- AgCNTe (Pnnm): r²SCAN (remark: without LO-TO splitting) highest-frequency Γ mode without LO–TO splitting 2208 cm⁻¹
- ordered In0.25Ga0.5Al0.25As (Pmm2), +2.4% biaxial strain in the (100) plane: SOGGA (remark: without LO-TO splitting) highest-frequency Γ mode without LO–TO splitting 357 cm⁻¹
- V2Ir3 (I4/mmm): HISS (remark: without LO-TO splitting) highest-frequency Γ mode without LO–TO splitting 331 cm⁻¹
- Pt2Si (Fm-3m): r²SCAN (remark: without LO-TO splitting) highest-frequency Γ mode without LO–TO splitting 330 cm⁻¹
- CuNb3O8 (C2/c): r²SCAN (remark: without LO-TO splitting) highest-frequency Γ mode without LO–TO splitting 846 cm⁻¹
- chalcopyrite AgFeSe2: HISS (remark: without LO-TO splitting) highest-frequency Γ mode without LO–TO splitting 261 cm⁻¹
- ordered Hf3Te0.5Se1.5 (Amm2), +1.5% biaxial strain in the (001) plane: rVV10 (remark: without LO-TO splitting) highest-frequency Γ mode without LO–TO splitting 190 cm⁻¹
- ordered PbSe0.25Te0.75 (Cmmm): r²SCAN (remark: without LO-TO splitting) highest-frequency Γ mode without LO–TO splitting 115 cm⁻¹